DFT results

Crystal	Case	Theory	Remark	Result
amorphous SiO2 with 4.1 OH per nm²	methoxytrimethylsilane adsorbed, 1.45 nm² cell	transition-state theory on HSE06-D3(BJ)//r²SCAN+rVV10	not checked against measurements; one patch of a glass that a learned potential made; the slab has a lower form	activation energy of non-dissociative desorption at 250 °C (Arrhenius) 1.02 eV; log10(k_des/s⁻¹) for molecular desorption at 150 °C 6.0; log10(k_des/s⁻¹) for molecular desorption at 250 °C 8.3; log10(k_des/s⁻¹) for molecular desorption at 350 °C 9.9; log10(k_des/s⁻¹) for molecular desorption at 450 °C 11.0
bare Mo(110)	bis(ethylbenzene)molybdenum adsorbed on a full inhibitor layer of (dimethylamino)trimethylsilane (bound by SiMe3(NMe2) → SiC5H14N* + ½ H2; 2.0 per nm²), less one molecule per cell,, 1.54 nm² cell	transition-state theory on optB88-vdW//r²SCAN+rVV10	not checked against measurements; a structure isn't fully relaxed; with estimated vibrations	activation energy of non-dissociative desorption at 250 °C (Arrhenius) 3.10 eV; log10(k_des/s⁻¹) for molecular desorption at 150 °C -17.9; log10(k_des/s⁻¹) for molecular desorption at 250 °C -10.8; log10(k_des/s⁻¹) for molecular desorption at 350 °C -6.1